[DFT (PBE)] CN2Ta3 (P-6m2, hexagonal), V_N^{×}, 24-site supercell: average nearest-neighbor outward relaxation at the defect site = 0.021 angstrom, maximum atomic displacement in the host lattice = 0.022 angstrom
[DFT (PBE)] ordered Ta0.5Nb0.5N (Amm2, orthorhombic), Nb_Ta^{×}, biaxially strained by +3% in the (11-20) plane, cell of 32 atoms: average nearest-neighbor outward relaxation at the defect site = 0.015 angstrom, maximum atomic displacement in the host lattice = 0.020 angstrom
[PBE+D3(BJ)] β-BiI (C2/m), neutral I vacancy (site 1 of 2), 24-atom cell: average nearest-neighbor outward relaxation at the defect site = -0.392 angstrom, maximum atomic displacement in the host lattice = 0.487 angstrom
[DFT (PBEsol)] ordered Si0.5Sn0.5 (P3m1, trigonal), V_Sn^{×} (site 1 of 3), 24-site supercell: average nearest-neighbor outward relaxation at the defect site = -0.784 angstrom, maximum atomic displacement in the host lattice = 2.559 angstrom
[r2SCAN+D3(BJ)] Bi3Sb3Se4Te5 (P1), neutral Bi-on-Te antisite (next to 1 Bi and 2 Sb), 30-atom cell: average nearest-neighbor outward relaxation at the defect site = -0.146 angstrom, maximum atomic displacement in the host lattice = 0.288 angstrom
[DFT (PBEsol)] Al2PAs (P-4m2), neutral P vacancy (site 1 of 2), 24-atom cell: average nearest-neighbor outward relaxation at the defect site = -0.106 angstrom, maximum atomic displacement in the host lattice = 0.837 angstrom
[DFT (r2SCAN)] tungsten ruthenium oxide (WRu3O8) (Pmmm, orthorhombic), V_Ru^{×} (site 1 of 3), 24-site supercell: average nearest-neighbor outward relaxation at the defect site = 0.226 angstrom, maximum atomic displacement in the host lattice = 0.280 angstrom
[DFT (PBE)] manganese zinc oxide (MnZnO2) (P1, triclinic), V_Zn^{×} (site 1 of 2), 32-site supercell: average nearest-neighbor outward relaxation at the defect site = 0.355 angstrom, maximum atomic displacement in the host lattice = 0.548 angstrom
[DFT (PBEsol)] GaAlP2 (R3m), neutral Al-on-Ga antisite, 28-atom cell: average nearest-neighbor outward relaxation at the defect site = 0.006 angstrom, maximum atomic displacement in the host lattice = 0.006 angstrom
[rev-vdW-DF2] GeO4Zn3 (R3m, rhombohedral), V_Zn^{×} (site 1 of 3), 32-site supercell: average nearest-neighbor outward relaxation at the defect site = 0.039 angstrom
[DFT (PBEsol)] Mg2CdZnO4 (R-3m), neutral Cd vacancy, 32-atom cell: average nearest-neighbor outward relaxation at the defect site = 0.069 angstrom, maximum atomic displacement in the host lattice = 0.101 angstrom
[DFT (PBE)] ordered Sn0.2Si0.8C (P3m1, trigonal), V_Si^{×} (site 2 of 4), 30-site supercell: average nearest-neighbor outward relaxation at the defect site = 0.347 angstrom, maximum atomic displacement in the host lattice = 0.400 angstrom
[DFT (PBE)] stishovite (SiO2) (P42/mnm), neutral Si vacancy, 48-atom cell: average nearest-neighbor outward relaxation at the defect site = 0.128 angstrom, maximum atomic displacement in the host lattice = 0.157 angstrom
[DFT (PBEsol)] tantalum oxide (Ta2O5) (Cmmm, orthorhombic), V_O^{×} (site 2 of 3), biaxially strained by -1% in the (001) plane, cell of 28 atoms: average nearest-neighbor outward relaxation at the defect site = -0.044 angstrom, maximum atomic displacement in the host lattice = 0.247 angstrom
[DFT (r2SCAN)] C3GeSi3Sn (Cm, monoclinic), V_Ge^{×}, 32-site supercell: average nearest-neighbor outward relaxation at the defect site = -0.178 angstrom, maximum atomic displacement in the host lattice = 0.318 angstrom
[DFT (PBE)] Cd3Hg3Se2Te4 (P3m1), neutral Hg vacancy (site 1 of 3), 36-atom cell: average nearest-neighbor outward relaxation at the defect site = -0.295 angstrom, maximum atomic displacement in the host lattice = 0.302 angstrom
[DFT (PBEsol)] gallium indium phosphide (GaIn6P7) (R3m, rhombohedral), V_In^{×} (site 2 of 6), 42-site supercell: average nearest-neighbor outward relaxation at the defect site = -0.301 angstrom, maximum atomic displacement in the host lattice = 0.384 angstrom
[DFT (PBE)] InGaAl2N4 (P2221), neutral Al vacancy (site 2 of 2), 32-atom cell: average nearest-neighbor outward relaxation at the defect site = 0.231 angstrom, maximum atomic displacement in the host lattice = 0.237 angstrom
[DFT (PBEsol)] silver hafnium antimonide (AgHf2Sb3) (P-4m2, tetragonal), Ag_Hf^{×}, 24-site supercell: average nearest-neighbor outward relaxation at the defect site = 0.017 angstrom, maximum atomic displacement in the host lattice = 0.181 angstrom
[DFT (PBEsol)] AlFPbS2 (P4/mmm, tetragonal), V_Pb^{×}, 30-site supercell: average nearest-neighbor outward relaxation at the defect site = -0.005 angstrom, maximum atomic displacement in the host lattice = 0.317 angstrom
[DFT (PBEsol)] vanadium titanium silicide (VTi3Si4) (Pmmm, orthorhombic), Si_V^{×}, 32-site supercell: average nearest-neighbor outward relaxation at the defect site = 0.021 angstrom, maximum atomic displacement in the host lattice = 0.175 angstrom
[DFT (PBE)] GeSiW (Fmm2, orthorhombic), V_Ge^{×} (next to 2 Ge, 3 Si and 5 W), 27-site supercell: average nearest-neighbor outward relaxation at the defect site = -0.033 angstrom, maximum atomic displacement in the host lattice = 0.195 angstrom
[DFT (r2SCAN)] Pb5S3Se2 (C2/m), neutral Pb vacancy (site 3 of 3), 30-atom cell: average nearest-neighbor outward relaxation at the defect site = 0.146 angstrom, maximum atomic displacement in the host lattice = 0.162 angstrom
[PBE+D3(BJ)] PtSSe (C2/m), neutral Se vacancy, 36-atom cell: average nearest-neighbor outward relaxation at the defect site = -0.026 angstrom, maximum atomic displacement in the host lattice = 0.085 angstrom
[DFT (PBEsol)] MgHf2Zr (Pmm2), neutral Zr-on-Hf antisite (site 3 of 4), 24-atom cell: average nearest-neighbor outward relaxation at the defect site = 0.006 angstrom, maximum atomic displacement in the host lattice = 0.015 angstrom
[DFT (PBEsol)] Ta-V-Mo compound TaV4Mo (F-43m, cubic), Va_Ta^{×}, 24-site supercell: average nearest-neighbor outward relaxation at the defect site = -0.006 angstrom, maximum atomic displacement in the host lattice = 0.110 angstrom
[DFT (r2SCAN)] ordered W0.75Mo0.25Si2 (Cmmm, orthorhombic), Mo_W^{×} (site 1 of 2), 36-site supercell: average nearest-neighbor outward relaxation at the defect site = -0.002 angstrom, maximum atomic displacement in the host lattice = 0.003 angstrom
[DFT (PBE)] scandium indium nitride (Sc2InN3) (P-3m1, trigonal), V_In^{×}, 24-site supercell: average nearest-neighbor outward relaxation at the defect site = 0.107 angstrom, maximum atomic displacement in the host lattice = 0.113 angstrom
[DFT (PBE)] Ru-Rh compound RuRh (R-3m, rhombohedral), V_Rh^{×}, 32-site supercell: average nearest-neighbor outward relaxation at the defect site = -0.024 angstrom, maximum atomic displacement in the host lattice = 0.030 angstrom
[DFT (PBEsol)] NbO2 (I41/a), neutral O vacancy (site 1 of 2), 24-atom cell: average nearest-neighbor outward relaxation at the defect site = -0.048 angstrom, maximum atomic displacement in the host lattice = 0.248 angstrom
[DFT (PBEsol)] ordered Si0.5Ge0.25Sn0.25 (R3m, rhombohedral), V_Sn^{×}, 28-site supercell: average nearest-neighbor outward relaxation at the defect site = -0.558 angstrom, maximum atomic displacement in the host lattice = 0.735 angstrom
[DFT (r2SCAN)] SnGeSSe (R3m), neutral Sn vacancy, 28-atom cell: average nearest-neighbor outward relaxation at the defect site = 0.141 angstrom, maximum atomic displacement in the host lattice = 0.277 angstrom